Sc5Rh4Cu (P4/mmm, tetragonal)
functional: DFT-r2SCAN
interband part of Im ε(ω) at a photon energy of 0.5 eV: 78
interband part of Im ε(ω) at a photon energy of 0.75 eV: 54
interband part of Im ε(ω) at a photon energy of 1 eV: 36
interband part of Im ε(ω) at a photon energy of 1.25 eV: 26
interband part of Im ε(ω) at a photon energy of 1.5 eV: 17
interband part of Im ε(ω) at a photon energy of 2 eV: 8.0

LiBa2Fe2N3 (C2/c, monoclinic)
functional: DFT-r2SCAN
maximum sphere-projected spin moment: 2.48 Bohr magnetons
min E(other magnetic orders) − min E(altermagnetic orders): -333 meV per magnetic atom

Al2Ge2O7 (C2/c, monoclinic)
functional: DFT-r2SCAN
magnitude of C_Q(Ge): 25.6 MHz
Ge NQR frequency ν_NQR (highest line): 4.26 MHz

Na2AgBi (Cmcm, orthorhombic)
functional: r2SCAN+rVV10
m_e*: 0.23 mₑ

CaYAuS3 (Cmcm, orthorhombic)
functional: DFT-r2SCAN
m_h* (∥ c): 0.51 mₑ
hole effective mass along a: 1.2 mₑ
m_h* along b: 2.6 mₑ

Li3PaO4 (I4/mmm, tetragonal)
functional: DFT-r2SCAN
energy offset between the first and second valence bands: 0.94 eV

TlSrScBr6 (P-31c, trigonal)
functional: r2SCAN+rVV10
mean net atomic charge of Tl from Bader analysis: 0.73 e
mean net atomic charge of Sr from Bader analysis: 1.59 e
mean net atomic charge of Sc from Bader analysis: 1.93 e
mean net atomic charge of Br from Bader analysis: -0.71 e

α-Na3UO4
functional: r2SCAN+U
electron density-of-states effective mass: 14 mₑ
effective density of states in the conduction band at 300 K: 1.3e+21 cm^-3
E(next same-spin CB) − E(lowest CB): 0.19 eV
m_h* (DOS): 38 mₑ
effective DOS N_v (T = 300 K): 5.9e+21 cm^-3
valence-band separation E_v1 − E_v2 within the VBM spin channel: 1.27 eV

C13H8CuN4O6 (P-1, triclinic)
functional: r2SCAN+rVV10
hole effective mass at 20° from [011]: 6.4 mₑ
hole effective mass at 5° from [11−1]: 11 mₑ
hole effective mass at 20° from the normal to the bc plane: 20 mₑ

Ba2HTeF (I-4m2, tetragonal)
functional: r2SCAN with spin–orbit coupling
SOC-induced valence-band spin splitting: 0.00 meV
SOC-induced conduction-band spin splitting: 0.00 meV

Tl3Ac2PuS6 (C2/m, monoclinic)
functional: r2SCAN+rVV10
cell volume per atom: 29.5 Å3/atom

Rb2Cr2O(AsO4)2 (Pnma)
functional: r2SCAN+U
cell volume per atom: 15.0 Å3/atom

BaAg2GeSe2S2 (C2)
functional: r2SCAN+rVV10
magnitude of C_Q(S): 21.3 MHz
S NQR frequency ν_NQR (highest line): 11.4 MHz

Hf3Zr7 (Immm, orthorhombic)
functional: DFT-r2SCAN
theoretical band gap including spin-orbit coupling: 0.00 eV

TmNi3Ga2 (P6/mmm, hexagonal)
functional: DFT-r2SCAN
shortest Ni–Ga bond length: 2.41 Å
first-neighbor distance r(Ni–Ni): 2.45 Å
shortest Tm–Ni bond length: 2.72 Å
shortest Tm–Ga bond length: 3.00 Å

MgPd4Te (Amm2, orthorhombic)
functional: DFT-r2SCAN
mean net atomic charge of Mg from Bader analysis: 1.61 e
mean net atomic charge of Pd from Bader analysis: -0.43 e
mean net atomic charge of Te from Bader analysis: 0.11 e